Computed values

originally bare ZrN(100) in which 4.8 N per nm² were replaced by 3 F apiece, removal of one surface atom as NF3(g), 0.84 nm^2 surface supercell / rev-vdW-DF2//r2SCAN+rVV10 (remark: not checked against measurements; a rebuilt layer, which a real surface needn't reach; an upper bound; r2SCAN+rVV10's magnetism here may be an artefact) / removal energy (at the easiest site found, with any ligands taken from the surface): 16.92 eV
H-passivated 4H-SiC(0001̄), one H on each outermost C, after 12.2 O per nm² have been taken up, removal of one surface atom as CO2(g), 0.98 nm^2 surface supercell / r2SCAN+rVV10 (remark: not checked against measurements; a rebuilt layer, which a real surface needn't reach; an upper bound; on the hexagonally stacked one of this polytype's two terraces) / removal energy (at the easiest site found, with any ligands taken from the surface): 9.37 eV
F-covered Nb(110) at a coverage of 3.3 F atoms/nm², starting from the clean surface, removal of one surface atom as NbF3(g), 0.92 nm^2 surface supercell / RPBE//r2SCAN+rVV10 (remark: not checked against measurements; an upper bound) / removal energy (at the easiest site found, with any ligands taken from the surface): 5.57 eV
initially bare m-WO₃(001) after adsorption of 2.8 HBr/nm², removal of one surface atom as H2O(g), 1.08 nm^2 surface supercell / HSE06//r2SCAN+rVV10 (remark: not checked against measurements; an upper bound) / removal energy (at the easiest site found, with any ligands taken from the surface): 0.91 eV
Si(111) bearing one H per top Si atom, following adsorption of 3.5 H per nm², removal of one surface atom as SiH3(g), 1.15 nm^2 surface supercell / HSE06//r2SCAN+rVV10 (remark: not checked against measurements; a rebuilt layer, which a real surface needn't reach; an upper bound) / removal energy (at the easiest site found, with any ligands taken from the surface): 2.93 eV
initially unpassivated RuAl(110) with oxygen adsorbed to an areal density of 12.0 atoms/nm², removal of one surface atom as RuO4(g), 1.00 nm^2 surface supercell / rev-vdW-DF2//r2SCAN+rVV10 (remark: not checked against measurements; a rebuilt layer, which a real surface needn't reach; an upper bound; r2SCAN+rVV10's magnetism here may be an artefact) / removal energy (at the easiest site found, with any ligands taken from the surface): 19.03 eV
Ge(100)-(2×1):Cl (one Cl per dimer atom) with 1.6 O per nm² adsorbed, removal of one surface atom as GeCl(g), 1.28 nm^2 surface supercell / RPBE//r2SCAN+rVV10 (remark: not checked against measurements; a rebuilt layer, which a real surface needn't reach; an upper bound) / removal energy (at the easiest site found, with any ligands taken from the surface): 2.84 eV
asymmetric-dimer Si₀.₅Ge₀.₅(100)-p(2×2) dosed from the pristine state to 4.9 adsorbed Cl per nm², removal of one surface atom as GeCl(g), 1.23 nm^2 surface supercell / rev-vdW-DF2//r2SCAN+rVV10 (remark: not checked against measurements; an upper bound; one random arrangement of the alloy) / removal energy (at the easiest site found, with any ligands taken from the surface): 4.33 eV
initially bare Pd(111), after adsorbing 3.8 Br per nm², removal of one surface atom as Pd(g), 0.79 nm² cell / rev-vdW-DF2//r2SCAN+rVV10 (remark: not checked against measurements; an upper bound; its electronic state is in doubt; r2SCAN+rVV10's magnetism here may be an artefact) / removal energy (at the easiest site found, with any ligands taken from the surface): 4.75 eV
bare tetragonal SrTiO₃(001), TiO₂-ended, after 9.9 O per nm² were each replaced by 2 F, removal of one surface atom as SrF2(g), 1.21 nm^2 surface supercell / HSE06//r2SCAN+rVV10 (remark: not checked against measurements; a rebuilt layer, which a real surface needn't reach; an upper bound; the slab may be too thin) / removal energy (at the easiest site found, with any ligands taken from the surface): 4.15 eV
diamond(100)-(2×1), with one H on each dimer atom, after replacing 15.8 H per nm² by F, removal of one surface atom as CF2(g), 1.01 nm^2 surface supercell / RPBE//r2SCAN+rVV10 (remark: not checked against measurements; an upper bound) / removal energy (at the easiest site found, with any ligands taken from the surface): 6.90 eV